formula, symmetry, system, method, remark, result
stack of nitrided SiO2 on the polar faces of 4H-SiC, -, "interface 1, the Si face, (0001), of 4H-SiC against nitrided SiO2", r2SCAN, one small model of the interface; the same calculation in HSE06 missed its lab check, valence band offset (VBM of 4H-SiC less that of amorphous SiO2) 2.13 eV; conduction band offset (CBM of amorphous SiO2 less that of 4H-SiC) 1.63 eV
isolated Mn⁰–Mo⁰ atom pair, -, "lowest potential curve found, separated-atom asymptote set to zero", scalar-relativistic PBE0, not checked against measurements, pair interaction energy at an interatomic distance of 1.2 Å 32.04 eV; pair interaction energy at an interatomic distance of 1.3 Å 17.72 eV; pair interaction energy at an interatomic distance of 1.4 Å 9.541 eV; pair interaction energy at an interatomic distance of 1.5 Å 5.165 eV; pair interaction energy at an interatomic distance of 1.6 Å 2.923 eV; pair interaction energy at an interatomic distance of 1.8 Å 1.305 eV
"aqueous reaction in which water, with the aid of HF, breaks the Si-F bond on post-halogen-etch silicon (modeled as the cluster Si(SiH3)3-F)", -, "1 M etchant, 3 more waters treated explicitly, direct channel with no intermediate adduct, distinct from the lowest-lying path found", LC-ωPBE-D3(BJ)/SMD//B3LYP-D4, this method missed its lab check, Gibbs free energy barrier at 25 °C (largest rise from the reactants or any preceding minimum) 72.2 kJ/mol
gas-phase dissociative ionization e⁻ + Ti(OtBu) → Ti + OtBu⁺ (rearranged) + 2 e⁻, -, -, r2SCAN-D4//ωB97X-D3(BJ), not checked against measurements; a ground state's spin is unsure, minimum energy thermochemically required for the reaction at 0 K 10.32 eV
"In-Ga-Zn oxide (amorphous, 1:3:2 metal atomic ratio)", -, "O atom (bonded to 2 Ga and 2 Zn; 2.23 Å from the defect) at an O vacancy holding one H (charge -1; as H on metal; the missing O was bonded to 1 Ga and 3 Zn; nearest metals Ga at 1.6 Å, Zn at 1.6 Å, Ga at 2.0 Å, Ga at 3.2 Å and Ga at 3.3 Å)", r2SCAN, "such values missed their lab check; a learned potential made the glass; it may ionize in a larger cell; metals trap two of the electrons, and in HSE06 such forms are almost never as stable as charge +1", ¹⁷O quadrupolar coupling constant C_Q 3.55 MHz; EFG asymmetry parameter η 0.83
bare Cu(111), -, "surface Cu atom (bonded to 9 Cu, and to S of the adsorbate; level with the adsorbate-free surface's top heavy atom; one of 2 alike) beside reacted SOCl2 (split into OS (on Cu) and 2 × Cl (on Cu)), coverage 1.14 per nm²", PBEsol ΔSCF on r2SCAN+rVV10 geometries, other products may be lower, "Cu 2p3/2 binding energy (referenced to the Fermi level, calibrated to one measured line) 932.87 eV; binding energy offset of the copper 2p3/2 photoemission peak from the substrate's own peak 0.06 eV"
gaseous Mo(CO)5(N2), -, -, PBE0-D3(BJ), -, "shortest Mo-C distance, centre to ligand 1.993 Å; largest Mo-C separation between central Mo and a ligand C 2.049 Å; R(Mo-N), central atom-ligand 2.138 Å; intrinsic atomic orbital (IAO) charge of the central Mo atom 0.22 e; central-atom Mo charge from Bader charge analysis 1.34 e"
alpha-quartz SiO2, -, "pair made of a substitutional arsenic impurity at the silicon site and a substitutional fluorine impurity at the oxygen site (As_Si–F_O), q = +1, S = 1/2, approximately C1 symmetry", PBEsol on HSE06 geometries, this charge is never the stable one, sum of As atomic spin populations 0.36 electrons; sum of F atomic spin populations 0.00 electrons; sum of O atomic spin populations 0.63 electrons; sum of Si atomic spin populations 0.01 electrons
hydrogenated amorphous carbon with 36 atomic percent hydrogen (simulated as C96H54), -, "reaction C=C + H2O → C(OH)-CH of one molecule with one C=C bond, at one 1.33 Å bond picked as typical, with the attacked C bonded to 3 C, and the double bond's other C to 3 C at angles of 108° and 125° to the bond, with the molecule beside it, before it reacts", r2SCAN+rVV10, the glass is a bond-switching model, distance from the attacked C to the double bond's other C 1.34 Å; C(attacked)–O(molecule) distance 3.09 Å; distance between the O of the molecule and the transferred H 0.97 Å; distance from the double bond's other C to the transferred H 2.85 Å
O-atom transfer CrO2Cl2(g) + CO(g) → CrOCl2(g) + CO2(g), -, -, ωB97M-V//ωB97X-D3(BJ), this method missed its lab check on transition metals' reaction enthalpies, ΔH_rxn at 298 K -218.5 kJ/mol; ΔGr at 1 bar and 100 °C -225.1 kJ/mol; ΔGr at 1 bar and 200 °C -226.5 kJ/mol; ΔGr at 1 bar and 300 °C -227.9 kJ/mol; ΔGr at 1 bar and 400 °C -229.2 kJ/mol
free-standing monolayer SnO, -, -, HSE06, -, computed bandgap 3.99 eV
gas-phase dissociative ionization e⁻ + SiH(OMe)2 → SiH(OMe)⁺ + OCH3 + 2 e⁻, -, -, r2SCAN-D4//ωB97X-D3(BJ), not checked against measurements, minimum energy thermochemically required for the reaction at 0 K 11.59 eV
In-Ga-O in the amorphous phase (In:Ga at. ratio 3:1), -, "O atom (bonded to 3 In and 1 Ga; 3.84 Å from the defect) at interstitial H (charge -1; as a hydroxyl; nearest metals In at 2.7 Å, In at 2.7 Å, In at 2.7 Å, In at 2.8 Å and In at 2.9 Å)", LAK on r2SCAN geometries, "such values missed their lab check; a learned potential made the glass; it may ionize in a larger cell; metals trap two of the electrons, and in HSE06 such forms are almost never as stable as charge +1", ¹⁷O quadrupolar coupling constant C_Q -2.20 MHz
gaseous CoOF, -, name: fluorooxocobalt, PBE0-D3(BJ)//ωB97X-D3(BJ), not checked against measurements; a ground state's spin is unsure, IP_ad 11.32 eV
Si–N bond cleavage by HF together with H3O⁺ in the silicon nitride cluster model Si(NH2)3-NHSi(OH)3 in aqueous solution, -, "microsolvated by 3 additional H2O, c(preassociated etchant) = 1 mol/L, associative path", ωB97M-V/SMD//B3LYP-D4, this method missed its lab check, electronic energy of the sixth intermediate relative to the separated reactants (adduct) -253.6 kJ/mol; electronic energy of the seventh transition state relative to the separated reactants (H transfer) -223.1 kJ/mol; electronic energy of the seventh intermediate relative to the separated reactants (adduct) -225.8 kJ/mol; electronic energy of the eighth transition state relative to the separated reactants (Si-N breaks) -203.2 kJ/mol; electronic energy of the product complex relative to the isolated reactants -286.2 kJ/mol
the reaction HCOOH* → HCOO* + H* on Mo(321), -, -, optB88-vdW//rev-vdW-DF2, not checked against measurements, reaction energy for separately adsorbed reactants and products -1.49 eV
C, Fd-3m, substitutional indium dopant (In_C), r2SCAN with HSE06 band edges, not converged with the cell's size; such peaks were too low in GaN; this method missed its lab check on levels, luminescence band maximum for radiative capture of an electron by the defect with charge 0 3.30 eV
surface reaction RuO(acac)(ads) → Ru(acac)(ads) + O(ads) on Ru(10-15), -, acac: acetylacetonate, r2SCAN+rVV10//rev-vdW-DF2, this method puts whole depositions too far uphill, reaction energy for separately adsorbed reactants and products -0.45 eV
gas-phase reaction between RhCl(PF3)2 and SiH2 yielding the insertion product Rh(SiH2Cl)(PF3)2, -, -, transition-state theory with Eckart tunneling on r2SCAN-D4//ωB97X-D3(BJ), "the same calculation in ωB97M-V missed its lab check on rates; in ωB97M-V at 300 °C it's limited by collisions, so only an upper bound; overstated, as the saddle lies below the reactants; may be far slower at low pressure", "log10 k at 100 °C (high-pressure limit, k in cm³ molecule⁻¹ s⁻¹) -9.4; log10 k at 200 °C (high-pressure limit, k in cm³ molecule⁻¹ s⁻¹) -9.3; log10 k at 300 °C (high-pressure limit, k in cm³ molecule⁻¹ s⁻¹) -9.3; log10 k at 400 °C (high-pressure limit, k in cm³ molecule⁻¹ s⁻¹) -9.2"
low-density amorphous InGaZnO4 (4.75 g/cm³), -, "In atom (neighbours O at 2.09, 2.09, 2.14, 2.15 and 2.20 Å; nearest metal Ga at 2.79 Å; 4.57 Å from the defect) at an O vacancy (charge +1; the missing O was bonded to 1 In and 2 Ga; nearest metals Ga at 1.9 Å, In at 2.2 Å, Ga at 2.6 Å, Zn at 3.2 Å and Zn at 3.3 Å)", LAK on r2SCAN geometries, a learned potential made the glass; this form is never the stable one in HSE06, s contribution to the local spin moment in the PAW sphere 0.005 electrons; p-orbital spin population in the atom's PAW sphere 0.003 electrons; d-orbital spin population in the atom's PAW sphere 0.001 electrons
a-Si3N4 with coverages of 4.3 nm⁻² for F and 4.3 nm⁻² for NH, -, "etch step F2(g) → F (on a further H) + F (on a further N), with the surface's N-H parted, which frees HF (the first reaction of F2 near the Si-N back bond of (*N)3SiF), at a site with one N that starts bonded to Si at 1.74, Si at 1.77 and Si at 1.79 Å, 1.16 nm² cell", r2SCAN+rVV10, "its edge-sharing tetrahedra may be unusually reactive; one patch of a glass that a learned potential made; one site of one small amorphous model; the surface is metastable, as it has a lower form", "Δμz per cell (surface with adsorbed products − initial surface, z pointing out of the surface) -0.49 e Å"
electron-induced loss of a singly charged hydrogen cation from gas-phase MoH(CO) leaving neutral Mo(CO) and 2 free electrons, -, -, CCSD(T)//ωB97X-D3(BJ), not checked against measurements, minimum energy thermochemically required for the reaction at 0 K 16.46 eV
electron-induced loss of a singly charged chlorine cation from gas-phase WCl5(C2H4) leaving neutral WCl4(C2H4) and 2 free electrons, -, -, PBE0-D3(BJ)//ωB97X-D3(BJ), not checked against measurements; a ground state's spin is unsure, minimum energy thermochemically required for the reaction at 0 K 15.46 eV
an O vacancy with added SH near the interface of amorphous Al2O3 on amorphous InGaZnO4, -, 0.2 Å into the amorphous InGaZnO4 from interface 1, r2SCAN, one site in one model; one charge is only metastable; the glass itself may hold the carrier; the passivant doesn't stay bonded at the defect; the same calculation in HSE06 missed its lab check, thermodynamic charge-state transition energy (+3/+2) measured from the valence band top of amorphous InGaZnO4 1.56 eV
the gas-phase ion-pair formation e⁻ + Mo(NtBu)(OH) → Mo(NtBu)⁺ + OH⁻ + e⁻, -, -, B2GP-PLYP-D3(BJ)//ωB97X-D3(BJ), not checked against measurements; spin-contaminated, minimum energy thermochemically required for the reaction at 0 K 9.39 eV
normal Hf-O bond near the interface of a-HfO2 on a-In2O3, -, "2.0 Å into the amorphous HfO2 from interface 1, total charge 0, reaction: among the atoms of Hf-O + HF, a step that breaks O-H and forms O-H", r2SCAN+rVV10, one path at one site in one model; a more direct path may be much lower; not checked against measurements, activation energy of the forward reaction 0.74 eV; reverse reaction barrier 0.23 eV
pseudomorphic Rh on Nb(100), -, -, r2SCAN+rVV10, this method missed its lab check on wetting, "energy change per atom on transferring metal from its unstrained bulk to monolayer 1 (negative when it wets) -1.25 eV; layer 2 addition energy per atom, relative to the equilibrium bulk metal 0.70 eV; layer 3 addition energy per atom, relative to the equilibrium bulk metal 0.22 eV; areal energy cost of depositing the first monolayer from the bulk metal (negative if favorable) -1.84 J/m2; cohesive energy per atom of the first monolayer on the substrate, including film–substrate bonding, vs. free atoms (positive = bound) 7.03 eV; E_buried − E_overlayer per film atom, for the first monolayer under the top substrate layer 0.84 eV"
"In-Ga-Zn oxide (amorphous, 2:1:2 metal atomic ratio)", -, "O atom (bonded to 2 In and 1 Zn; 3.84 Å from the defect) at an O vacancy holding one H (charge -1; as H on metal; the missing O was bonded to 2 In and 2 Zn; nearest metals In at 2.2 Å, In at 2.2 Å, Zn at 2.5 Å, Zn at 2.9 Å and Zn at 3.0 Å)", HSE06 on r2SCAN geometries, "such values missed their lab check; a learned potential made the glass; it may ionize in a larger cell; metals trap two of the electrons, and in HSE06 such forms are almost never as stable as charge +1; includes a lasting rearrangement of the glass", ¹⁷O quadrupolar coupling constant C_Q 3.69 MHz
TS2 for cleavage of the Ga–P bond of the GaP model cluster GaCl2(H2O)-PH2 by HCl in water, -, "3 further explicit waters, etchant at 1 mol/L, its parts already together, a path on which the metal first binds the new group; at this point: Ga-Cl forms", B3LYP-D4/C-PCM, -, "Ga–P(leaving group) distance 2.405 Å; unsigned wavenumber of the imaginary mode 45 1/cm; r(Ga–Cl, forming) 2.763 Å; angle of the bond being formed to the leaving-group bond 75 degrees"
gas-phase dissociative electron attachment e⁻ + BH2(OiPr) → BH2⁻ + OiPr, -, -, B2GP-PLYP-D3(BJ)//ωB97X-D3(BJ), not checked against measurements; a ground state's spin is unsure, minimum energy thermochemically required for the reaction at 0 K 5.89 eV
clean RuAl(110) surface, -, "W atom (bonded to O and 4 Cl, and to 2 Ru of the surface) of intact adsorbed WOCl4, θ = 1.00 nm⁻²", PBEsol ΔSCF on r2SCAN+rVV10 geometries, "its lab check passed, but had no case like this; its calibration, in a metal, may not carry over; at best metastable, as a reacted form is lower; less sure for a transition metal in a compound", "W 4f7/2 binding energy (referenced to the Fermi level, calibrated to one measured line) 32.77 eV"
Ti₂N (dititanium nitride), P4₂/mnm, "silver-for-nitrogen substitution, element-rich limits at μi = μi(pure element) or where a vacancy formation energy reaches zero, other compounds neglected", PBEsol on r2SCAN geometries, not checked against measurements, "solution energy of Ag under Ti-rich conditions, relative to bulk Ag 4.79 eV; solution energy of Ag under N-rich conditions, relative to bulk Ag 9.21 eV"